Calculated properties

PuRu3B2(0001) slab (space group No. 191), terminated by half a plane of PuB2, with 3 Ru beneath | r2SCAN | outer atoms move out from slab middle (Pu): 0.09 Å | outer atoms move out from slab middle (B): -0.22 Å
zinc-blende CdTe (space group F-43m), Ag on Cd's site next to As on Te's site | r2SCAN | lowest energy found relative to the nearest pair (charge -2, 5.44 Å apart): -0.28 eV
GeAs2Te4 (space group No. 166), neutral vacancy on the Ge sublattice, Ge-rich | r2SCAN+rVV10 | unrelaxed formation energy: 0.24 eV | change of net moment: 0.0 μB
YBiO4(0 1 0) slab (space group No. 15), terminated by 2 O, with Y beneath | r2SCAN | surface energy: 0.99 J/m²
ordered Hf0.5Zr0.5O2 (space group No. 7), complex of a vacancy on the Zr sublattice and interstitial H, an ordered alloy | HSE06 (remark: v_Zr can rearrange into a lower defect) | binding energy (positive if they attract) (Fermi level at mid-gap): 2.30 eV
theta-Al2O3 (space group C2/m), vacancy of Al next to interstitial H | PBE0 | binding energy (positive if they attract) (v_Al(0) + H_i(+1) → v_Al–H_i(+1)): 0.94 eV | binding energy (positive if they attract) (v_Al(-1) + H_i(+1) → v_Al–H_i(0)): 1.79 eV | binding energy (positive if they attract) (v_Al(-2) + H_i(+1) → v_Al–H_i(-1)): 2.66 eV
ScRu3C(1 0 0) slab (space group No. 221), Ru2C-terminated, with ScRu beneath and, on the other side, ScRu-terminated, with Ru2C beneath | r2SCAN | mean surface energy: 2.49 J/m² | mean tensile surface stress averaged over directions: 2.5 N/m
rock salt MgO, complex of Na at the Mg position and Sc at the Mg position | HSE06 (remark: shallow levels aren't counted) | only stable charge: 0 e